Simulation summary

Calculations on the Al1 N1 Si1 Ti1(101̄0) surface (space group P6₃mc, #186) (9.8 Å thick film) with r2SCAN (remark: doubtful: the cells may differ in a second way, such as a distortion that only some of them made, so their differences needn't come from the stated change) yield an average DOS within approximately ±0.2 eV of the Fermi level of 0.513 states/eV per atom.
Calculations on the B2 Ti1 W1(010) surface (space group Pmc2₁, #26) (13.4 Å thick film) with BLYP yield an average DOS within approximately ±0.2 eV of the Fermi level of 0.403 states/eV per atom.
With HSE06, we obtain for Hg1 S2 Sn1 (space group P1̄, #2) an average DOS within approximately ±0.2 eV of the Fermi level of 0.262 states/eV per atom.
Calculations on the (100) surface of SrMg2PtSi (space group I4mm) (6.6 Å film) with PBEsol yield an average DOS within approximately ±0.2 eV of the Fermi level of 0.601 states/eV per atom.
With LDA, we obtain for the (110) surface of Sc5Ir4Pd (space group P4/mmm) (6.7 Å film) an average DOS within approximately ±0.2 eV of the Fermi level of 0.602 states/eV per atom.
Calculations on Ga1 Mn1 Ni2 (space group I4/mmm, #139) with WC yield an average DOS within approximately ±0.2 eV of the Fermi level of 0.437 states/eV per atom, a ⟨v_F⟩ of 4.631 10⁵ m/s, a degree of spin polarisation around E_F of 8.33 % and a maximum site-projected spin moment of 3.319 μB. In experiments on Ga1 Mn1 Ni2 (Fm-3m), the ordered moment is 3.05 μB (for Mn, 220 K, powder neutron diffraction).
With r2SCAN, we obtain for Al1 N2 Ru1 Ti4 (space group P6̄m2, #187) an average DOS within approximately ±0.2 eV of the Fermi level of 0.559 states/eV per atom.
With HSE06, we obtain for the Al1 Cu1 Mo2 Ru4(112̄0) surface (space group R3̄m, #166) (6.4 Å thick film) an average DOS within approximately ±0.2 eV of the Fermi level of 0.520 states/eV per atom.
Calculations on a thin film exposing the (100) face of Ga2 La2 Mg1 (film thickness ~8 Å, plane indexed on the ordered lattice) with r2SCAN yield an average DOS within approximately ±0.2 eV of the Fermi level of 0.871 states/eV per atom.
Calculations on the Ir1 La2(101̄0) surface (space group P3̄m1, #164) (7.3 Å thick film) with vdW-DF yield an average DOS within approximately ±0.2 eV of the Fermi level of 1.164 states/eV per atom.
With GAM, we obtain for Co2 Fe3 Ni3 (space group P4mm, #99) an average DOS within approximately ±0.2 eV of the Fermi level of 0.984 states/eV per atom, a degree of spin polarisation around E_F of -71.78 % and a maximum site-projected spin moment of 2.804 μB.
Calculations on the Ba1 Ge1 Ir1 Sn1(100) surface (space group P4/nmm, #129) (4.2 Å thick film) with PBEsol (remark: doubtful) yield an average DOS within approximately ±0.2 eV of the Fermi level of 0.480 states/eV per atom.
Calculations on a thin film exposing the (110) face of Pd2 Pt3 (~8 Å slab cut parallel to {100} of the cubic parent structure, with Ni occupying the outermost Pd sites) with HISS yield an average DOS within approximately ±0.2 eV of the Fermi level of 0.355 states/eV per atom, a degree of spin polarisation around E_F of -43.02 % and a maximum site-projected spin moment of 1.658 μB.
With PBEsol, we obtain for the (10-10) surface of TaMo7 (space group R-3m) (3.9 Å film) an average DOS within approximately ±0.2 eV of the Fermi level of 1.034 states/eV per atom.
With PBEsol, we obtain for the S2 Se2 V5(001) surface (space group C2/m, #12) (19.3 Å thick film) an average DOS within approximately ±0.2 eV of the Fermi level of 0.837 states/eV per atom.
With LDA, we obtain for the (10-10) surface of Y3CoAl3Sn2 (space group P-62m) (12.4 Å film) an average DOS within approximately ±0.2 eV of the Fermi level of 0.574 states/eV per atom.
Calculations on the Mo8 Nb1 W2(110) surface (space group C2/m, #12) (8.3 Å thick film) with HSE06 yield an average DOS within approximately ±0.2 eV of the Fermi level of 0.646 states/eV per atom.
With vdW-DF-cx, we obtain for a thin film exposing the (001) face of La8 Pd1 Sn2 (film thickness ~13 Å, plane indexed on the ordered lattice) an average DOS within approximately ±0.2 eV of the Fermi level of 1.091 states/eV per atom.
Calculations on a 2D sheet of titanium monofluoride (space group R3̄m, #166) (2-layer) with HSE06+D3(BJ) yield an average DOS within approximately ±0.2 eV of the Fermi level of 0.261 states/eV per atom.
With vdW-DF3-opt1, we obtain for Au1 Ga1 (space group P6₃/mmc, #194) an average DOS within approximately ±0.2 eV of the Fermi level of 0.342 states/eV per atom and a ⟨v_F⟩ of 10.41 10⁵ m/s.
With r2SCAN, we obtain for the ordered Sb₂Se₀.₅Te₂.₅(100) surface (space group Imm2, #44) (4.3 Å thick film) (remark: doubtful) an average DOS within approximately ±0.2 eV of the Fermi level of 0.343 states/eV per atom.
With HSE06, we obtain for Ba5 Mg1 (space group C2/m, #12) an average DOS within approximately ±0.2 eV of the Fermi level of 1.257 states/eV per atom.
Calculations on the Al6 Fe1 Si2(101̄0) surface (space group P6̄2m, #189) (5.8 Å thick film) with PBEsol yield an average DOS within approximately ±0.2 eV of the Fermi level of 0.459 states/eV per atom, a degree of spin polarisation around E_F of -4.86 % and a maximum site-projected spin moment of 0.390 μB.
Calculations on a 2D sheet of Mo1 Nb1 Se2 Te2 (space group Cm, #8) (1 layer thick) with rev-vdW-DF2 yield an average DOS within approximately ±0.2 eV of the Fermi level of 0.844 states/eV per atom.